crystal  symmetry  case  theory  remark  result
iron telluride (FeTe)  Cmme, No. 67  (001) surface, Te-terminated, with 2 Fe beneath, from the bulk band edges  DFT-HSE06  -  IP 5.16 eV
MgTe1−xSex (x = 0.378)  F-43m, No. 216  configurationally random alloy  r2SCAN+rVV10  -  average magnesium–tellurium nearest-neighbour (NN) separation 2.77 Å; average magnesium–selenium nearest-neighbour (NN) separation 2.60 Å
oP10-iron tetraboride  -  dilute O_B  DFT-r2SCAN  -  solution energy at the solubility limit 4.38 eV; volume change of the host lattice 3.7 Å³ per solute atom
HgBeSe2  I-42d  -  DFT-r2SCAN  -  volume 22.4 Å3/atom
lanthanum titanium oxide LaTi2O5  Pmmn, No. 59  (011) surface, O-terminated, with La beneath  DFT-r2SCAN  -  surface energy σ 1.34 J m⁻²
Ag3Sn2Ge3P6  I-43m, No. 217  (110) surface, terminated by half a layer of Ag, with Ag2Sn2P2 beneath, from the bulk band edges  DFT-HSE06  -  IP 4.20 eV
2H-WS2  P63/mmc  Si on S's site  DFT-HSE06  -  0–0 transition energy for hole capture starting from charge state -2 1.35 eV; lattice reorganization energy λ (h⁺ capture, initial q = -2) 0.16 eV; mean phonon energy ħω for hole capture at q = -2 39 meV; lower bound on the HR factor for hole capture at charge -2 4.2; classical barrier ΔEb for non-radiative hole capture in the -2 charge state 2.15 eV; emission peak energy for radiative hole capture in charge state -2 1.19 eV
Ta4AlC3  P63/mmc  neutral Al vacancy, Al-rich  DFT-r2SCAN  -  E_form 1.91 eV
K2AgAs3Se6  P21/c, No. 14  Ge_As, site 4e at 0.39 0.17 0.51  r2SCAN+rVV10 with HSE06 band edges  -  number of singly occupied orbitals in the +1 charge state 0.00; number of singly occupied orbitals in the 0 charge state 1; number of singly occupied orbitals in the -1 charge state 0.00
AgInSeS  Cc, No. 9  (110) surface, Se-terminated, with In beneath, from the bulk band edges  r2SCAN+rVV10  -  IP 5.72 eV
BaSi2O2N2  Pbcn, No. 60  K_Ba  r2SCAN with HSE06 band edges  further charges may be stable  ZPL (e⁻ capture at q = 0) 3.65 eV; reorganization energy for electron capture by the q = 0 defect 1.01 eV; average phonon energy ⟨ħω⟩ for electron trapping at a defect of charge 0 84 meV; S (Huang–Rhys, lower bound) for e⁻ capture at q = 0 12.1; classical electron capture barrier ΔEb (initial charge 0) 1.72 eV; peak emission energy Eem for electron capture at charge 0 (if radiative) 2.64 eV
ilmenite-type magnesium metagermanate  -  Li_Mg  r2SCAN with HSE06 band edges  further charges may be stable  number of singly occupied orbitals in the 0 charge state 1; number of singly occupied orbitals in the -1 charge state 0.00
monoclinic arsenic triselenide  P21/c, No. 14  Co_i  r2SCAN+rVV10 with HSE06 band edges  -  number of singly occupied orbitals in the +1 charge state 2; number of singly occupied orbitals in the -1 charge state 0.00
chalcopyrite MgGeSb2  -  Li_Mg  DD-RSH-CAM  -  acceptor ionization energy (0/1-) 0.02 eV; (0/1-) charge transition level below the CBM 1.05 eV
skutterudite cobalt triphosphide  -  (211) surface, P-terminated, with half a layer of Co and P beneath  DFT-r2SCAN  -  work function Φ 4.97 eV
rutile SnO2  P42/mnm  vacancy of O next to a vacancy of O  PBE0  at or just beyond a band edge in HSE06  (2+/1+) charge transition level above the VBM 3.32 eV; (2+/1+) charge transition level below the CBM 0.23 eV